{"compound": "NaLi2Fe3O6", "space_group": "C2/m", "method": "r2SCAN meta-GGA", "net moment [μB per atom]": 0.00}
{"compound": "Y2S3 (yttrium sulfide)", "space_group": "Fddd", "method": "r2SCAN meta-GGA", "net moment [μB per atom]": 0.00}
{"compound": "LiBeH3", "space_group": "P21", "method": "r2SCAN meta-GGA", "net moment [μB per atom]": 0.00}
{"compound": "Ba2LaTi2O7", "space_group": "I4/mmm", "method": "r2SCAN meta-GGA", "remark": "the magnetic order is undecided", "net moment [μB per atom]": 0.00}
{"compound": "Rb2Mn3S4", "space_group": "C222", "method": "DFT (PBE)", "net moment [μB per atom]": 0.56}
{"compound": "TlMnF4", "space_group": "P-1", "method": "r²SCAN+U+rVV10", "remark": "the magnetic order is undecided", "net moment [μB per atom]": 0.00}
{"compound": "CsPtUNSe", "space_group": "P4/nmm", "method": "DFT (PBE)", "net moment [μB per atom]": 0.28}
{"compound": "Fr2CdSnPo4", "space_group": "Fddd", "method": "r²SCAN+rVV10", "net moment [μB per atom]": 0.00}
{"compound": "FrRbV2F6", "space_group": "Fm-3m", "method": "r²SCAN+U", "net moment [μB per atom]": 0.00}
{"compound": "Ba2Zn3As2O2", "space_group": "I4/mmm", "method": "r2SCAN meta-GGA", "net moment [μB per atom]": 0.00}
{"compound": "Ti3C2O2", "space_group": "R-3m", "method": "r²SCAN+rVV10", "net moment [μB per atom]": 0.00}
{"compound": "AgCd(CO3)F", "space_group": "P-6c2", "method": "r2SCAN meta-GGA", "net moment [μB per atom]": 0.00}